Simulation summary

With r2SCAN, we obtain for NdPrF$_{6}$ [C2] a shear modulus of elasticity of 49 GPa and a Young's modulus of 130 GPa. With r2SCAN, we obtain for MoTa$_{6}$N$_{7}$ [P-62m] a bulk modulus B$_{0}$ of 329 GPa.